{"formula": "Na2GeClBr3", "sg": "Immm, no. 71", "xc": "HSE06", "lowest optical phonon frequency at Γ (imaginary shown as negative) [cm⁻¹]": -89.75}
{"formula": "AlBN2", "sg": "P-4m2, no. 115", "case": "at 5 GPa", "xc": "GGA-PBEsol", "lowest optical phonon frequency at Γ (imaginary shown as negative) [cm⁻¹]": 228.0, "directionally averaged lattice thermal conductivity κL at room temperature [W/m·K]": 146.5, "κL (⊥ c, 300 K) [W/m·K]": 169.6, "c-axis lattice thermal conductivity at room temperature [W/m·K]": 100.2, "isotopically pure lattice thermal conductivity κ_pure at room temperature, averaged over x, y and z [W/m·K]": 150.3}
{"formula": "ordered ZrTa0.5Nb0.5Ge", "sg": "Immm, no. 71", "case": "+1.5% biaxial strain in the (001) plane", "xc": "r²SCAN", "lowest optical phonon frequency at Γ (imaginary shown as negative) [cm⁻¹]": 113.0}
{"formula": "ordered Ba0.5Ca0.5ZnGe", "sg": "P-3m1, no. 164", "xc": "PET-OMat-S (machine-learned potential)", "lowest optical phonon frequency at Γ (imaginary shown as negative) [cm⁻¹]": 55.61}
{"formula": "Nb5Cu", "sg": "Cmmm, no. 65", "case": "on the lattice of V5Cu", "xc": "r²SCAN", "lowest optical phonon frequency at Γ (imaginary shown as negative) [cm⁻¹]": 135.9}
{"formula": "ordered BeZn0.5Cd0.5S2", "sg": "Pc, no. 7", "case": "on the lattice of Be2ZnCdSe4", "xc": "SevenNet-0 (machine-learned potential)", "lowest optical phonon frequency at Γ (imaginary shown as negative) [cm⁻¹]": 65.57}
{"formula": "Na2Li2SrP2", "sg": "R-3m", "xc": "GGA-PBEsol", "lowest optical phonon frequency at Γ (imaginary shown as negative) [cm⁻¹]": 105.1}
{"formula": "Ca2Cu3Sn", "sg": "R-3m", "xc": "GGA-PBEsol", "lowest optical phonon frequency at Γ (imaginary shown as negative) [cm⁻¹]": 84.48, "ρab (phonon-limited, 300 K) [μΩ cm]": 21.50, "phonon-limited electrical resistivity ρc at room temperature [μΩ cm]": 14.60, "EPC constant λ": 0.354, "electronic mean free path at room temperature [nm]": 8.129}
{"formula": "La2Au3Cu", "sg": "Pmm2, no. 25", "xc": "MACE-MPA-0 (machine-learned potential)", "lowest optical phonon frequency at Γ (imaginary shown as negative) [cm⁻¹]": 38.03}
{"formula": "arsenic selenide", "sg": "P-3m1, no. 164", "xc": "LDA", "lowest optical phonon frequency at Γ (imaginary shown as negative) [cm⁻¹]": 70.93}
{"formula": "AgYTe2", "sg": "R3m", "xc": "vdW-DF-cx", "lowest optical phonon frequency at Γ (imaginary shown as negative) [cm⁻¹]": 41.54}
{"formula": "Mg3Pt2Au", "sg": "P4/mmm, no. 123", "case": "+1.5% biaxial strain in the (110) plane", "xc": "GGA-PBEsol", "lowest optical phonon frequency at Γ (imaginary shown as negative) [cm⁻¹]": 55.54}